Calculations on Rh2Co5RuNi4 in Cm with r2SCAN yield a density of states within about 0.4 eV of the Fermi level of 0.902 states/eV per atom, a spin polarisation near the Fermi level of -49.35 % and a largest spin moment on one atom of 2.075 μB.
With HSE06, we obtain for Pd2Sn in Pnma (remark: doubtful: it includes the strain energy of another functional's geometry) a formation energy of -0.74 eV per atom.
Calculations on a (110) slab of RuIr8 (about 12 Å thick ({100} on the underlying cubic axes), with Co for the outermost Ir) with r2SCAN yield a net magnetic moment of 0.85 μB per atom.
With PBEsol, we obtain for neutral V_F (site 2 of 2) in CsRb2BiF6 in R3 (40-atom cell) a net spin moment of the cell of 1 μB and a largest spin moment on one atom of 0.159 μB.